Within B3LYP-D4/C-PCM, the aqueous cleavage of the Si-O bond of Si(OSiH3)2(CH3)-OSiH3 (a cluster model of a low-k organosilicate) by HF2⁻ (3 further explicit waters, etchant at 1 mol/L, associative path) (remark: this method missed its lab check) is found to have a ΔG at 25 °C from the lower to the upper of the two points defining the ωB97M-V barrier of 76.0 kJ mol⁻¹.
Within HSE, zinc in an interstitial position (Zn_{i}) in h-boron nitride (chemical potentials referenced to the elemental phases) (remark: a lower state may be missing; not checked against measurements) is found to have a defect formation energy with E_F halfway between the VBM and CBM of 4.88 eV, a favoured charge state with the Fermi energy at the middle of the band gap of 1 e, a formation energy at the VBM for charge state +2 of -0.28 eV, a formation energy at the VBM for charge state +1 of 2.13 eV, a formation energy at the VBM for charge state 0 of 5.10 eV and a formation energy at the VBM for charge state -1 of 10.27 eV.
aqueous [SbF3(OH)2]²⁻ (square pyramidal, singlet) was studied in ωB97M-V/SMD//B3LYP-D4 with 12 explicit outer waters, where its total IAO charge on the outer water molecules equals -0.64 e.
Within r²SCAN on r²SCAN+rVV10 geometries, a Hf atom (in C8H12HfNO2; bonded to N, 2 O and 5 C, and to O of the surface) of the adsorbed product of the step O-Hf(C5H5)(NMe2)2* + HCOOH → O-Hf(C5H5)(NMe2)(O2CH)* + HNMe2 (earlier: HfCp(NMe2)3 binds at O-H and loses NMe2 as HNMe2) on α-cristobalite SiO2(101) with 4.9 Q³ silanols/nm² (coverage 0.61 × 10¹⁴ cm⁻²) (remark: the product may have lower forms) is found to have a ground-state QTAIM charge of Hf of 2.40 e, a Bader atomic charge q(Hf) in the core-hole final state, hole charge counted of 2.40 e and a ΔN_Bader of the adsorbate (core-hole state minus ground state, overestimates charge transfer) of 0.18.
Mg-Zr co-doped wurtzite AlN with 16.7% Mg and 16.7% Zr on the cation sites (stress-free, Al32Mg8Zr8N48 SQS supercell, one configuration) was studied in HSE06 on r²SCAN+rVV10 geometries (remark: this method missed its lab check), where its calculated bandgap energy (counting any defect levels) equals 3.16 eV.
Within r²SCAN, an In atom (bonded to 6 O; to 5 O without the defect; 2.69 Å from the defect) at interstitial H (charge -1; as a hydroxyl; nearest metals In at 2.7 Å, In at 2.7 Å, In at 2.7 Å, In at 2.8 Å and In at 2.9 Å) in amorphous indium gallium oxide with an atomic In:Ga ratio of 3:1 (remark: such values missed their lab check, which had only other elements; a learned potential made the glass; it may ionize in a larger cell; metals trap two of the electrons, and in HSE06 such forms are almost never as stable as charge +1) is found to have a nuclear quadrupole interaction constant C_Q(¹¹⁵In) of 102 MHz and a η_Q of 0.82.
gaseous WF4⁺ (doublet, cation of: tungsten tetrafluoride) was studied in ωB97X-D3(BJ), where its Hirshfeld atomic charge of W equals 1.27 e, its Hirshfeld partial charge on each fluorine atom equals -0.07 e, its unpaired spin population on tungsten from Hirshfeld analysis equals 0.81 and its Hirshfeld N_α − N_β for each F atom equals 0.05.
Within r²SCAN, an O atom (bonded to 1 In and 2 Ga; 3.51 Å from the defect) at an O vacancy holding one H (charge -1; as H on metal; the missing O was bonded to 1 In and 2 Ga; nearest metals In at 1.5 Å, Ga at 1.7 Å, Ga at 2.7 Å, Ga at 3.5 Å and In at 3.7 Å) in amorphous In-Ga oxide (In:Ga = 1:1) (remark: such values missed their lab check; a learned potential made the glass; metals trap two of the electrons, and in HSE06 such forms are almost never as stable as charge +1) is found to have a C_Q(¹⁷O) of 4.57 MHz and a η_Q of 0.62.
Within r²SCAN on HSE06 geometries, nitrogen in an interstitial position (N_{i}) in monoclinic zirconia (charge -2, spin 1/2, about C1 symmetry, nucleus: O with 4 Zr at 2.14 to 2.28 Å, 2.89 Å from the atom with the most spin) (remark: this charge is never the stable one) is found to have a ¹⁷O C_Q of -0.74 MHz and a ∫(ρ↑ − ρ↓) dV over the atom's Voronoi cell of 0.008 electrons.
Within rev-vdW-DF2, the reaction Ru(acac)* + O* → Ru(CH3C(O)CHC(CH2)O)* + OH* on Ru(10-15) (acac: acetylacetonate) (remark: this method missed its lab check) is found to have an E_TS − E_IS, with the reactants adsorbed separately as the initial state of 1.39 eV.
The reaction O-H* + SiMe3(OMe) → O-SiMe3* + MeOH (SiMe3(OMe) = methoxytrimethylsilane) on amorphous Al2O3 surface with an OH density of 7.2 nm⁻² (surface cell area 1.11 nm², p = 10 Pa) was studied in transition-state theory on optB88-vdW//r²SCAN+rVV10 (remark: r2SCAN+rVV10 missed its lab check on sticking probabilities; crowded by its periodic images; one patch of a glass that a learned potential made; the slab has a lower form), where its common logarithm of the net per-site reaction rate in s⁻¹ at 150 °C, competition from other reactions ignored equals -4.0, its common logarithm of the net per-site reaction rate in s⁻¹ at 250 °C, competition from other reactions ignored equals -3.7, its common logarithm of the net per-site reaction rate in s⁻¹ at 350 °C, competition from other reactions ignored equals -3.4 and its common logarithm of the net per-site reaction rate in s⁻¹ at 450 °C, competition from other reactions ignored equals -3.2.
Within r²SCAN+rVV10, Mg-Hf co-doped wurtzite AlN with 16.7% Mg and 16.7% Hf on the cation sites ((0001) film, +1% biaxial strain, one Al32Mg8Hf8N48 SQS) is found to have an ECN of Al of 3.9, an average bond length of Al of 1.909 Å, an ECN of Mg of 3.9, an average bond length of Mg of 2.070 Å, an ECN of Hf of 4.0 and an average bond length of Hf of 2.050 Å.
Within r²SCAN, the (21-32) twin boundary in WC-type TaN is found to have a shortest N–N interatomic distance of 2.65 Å, a nearest-neighbor N-Ta distance (shortest) of 1.99 Å and a shortest Ta–Ta interatomic distance of 2.76 Å.
The reaction Co(CO)3(NO) → O* + C3CoNO3* on Cu(111) (clean surface) (0.88 nm² supercell) was studied in r²SCAN+rVV10 (remark: not checked against measurements), where its adsorbed-product state energy with respect to the isolated reactants (with annealing of the surface) equals -2.06 eV.
Within HSE, lanthanum replacing scandium (La_{Sc}) in monoclinic ordered Sc0.125Al0.875N [Cm, no. 8] (alloy with an ordered atomic arrangement) is found to have a lowest thermodynamically stable charge state of 0.00 e.
the reaction cyclo[C(CH3)CH2CH2CH2CH2]* → cyclo[C(CH3)CH2CH2CH2CH]* + H* on Si-terminated PtSi(011) (axes b < a < c) was studied in harmonic transition-state theory on rev-vdW-DF2 (remark: this method missed its lab check on barriers), where its log10(k_f/s⁻¹) at 200 °C equals 1.9, its log10(k_f/s⁻¹) at 300 °C equals 3.9, its log10(k_f/s⁻¹) at 400 °C equals 5.3 and its log10 of the reverse rate constant in s⁻¹ at 300 °C, per site at unit coverages equals 0.9.